Formula, Space group, System, Method, Remark, Result, measured
HfTiO4, Pmn21, "(100) surface, 5.8 Å film", hybrid DFT (HSE06), -, IP 8.73 eV, -
TlAlPAs, "Pm, #6", "(010) facet, 6.2 Å film", DFT (LDA), doubtful: it includes the strain energy of another functional's geometry, surface energy 0.68 J/m^2, -
ZrTiSi2, Pmn21, "Hf substituting for Zr, 25% Hf", DFT-PBE, -, lattice parameter along the a axis 3.726 angstrom; lattice parameter b 6.754 angstrom; lattice parameter c 5.174 angstrom; average nearest-neighbor distance at the 7-coordinate dopant site 2.767 angstrom; change in cell volume per atom -0.487 %, -
ordered Ge0.5Si0.5O2, "P21, #4", "(001) facet, 14.1 Å film", HSE06@PBE, -, computed direct band gap 4.900 eV, -
fluorite-type cobalt disilicide, -, "(111) facet, 15.3 Å film", DFT (LDA), -, work function 5.25 eV, CoSi2 (Fm-3m): work function = 4.4 eV
LiCoAs, P4/nmm, -, DFT (r2SCAN), -, density of states N(E) averaged over approximately EF ± 0.2 eV 0.666 states/eV per atom, -
Ni2Cu3, C2/m, "(100) surface, 3.6 Å film", SevenNet-l3i5 (machine-learned potential), -, surface energy 1.63 J/m^2, -
palladium nickel tin germanide (Pd4Ni2Sn2Ge), "Pm, #6", -, DFT-PBEsol, -, density of states N(E) averaged over approximately EF ± 0.4 eV 0.367 states/eV per atom, -